Simulation summary

DFT (r2SCAN) run on Sn2GeSi2 (C2/m), (100) surface, 10.4 Å film, hydrogen-capped finished: EA = 3.86 eV
DFT (r2SCAN) run on HgMgZn2Te4 (Pm) finished: K0 = 44 GPa
DFT (PBEsol) run on orthorhombic ReLi5N4 (010) surface (Pmmn), 6.7 Å thick finished: EA = 1.55 eV
GW (G₀W₀@r2SCAN) run on tetragonal PdCs2I2Cl4 (I4/mmm), neutral I_Cl defect, 36-atom host supercell finished: computed largest energy gap near the Fermi level = 1.479 eV, computed energy of the lowest unoccupied state relative to the highest occupied state = 1.479 eV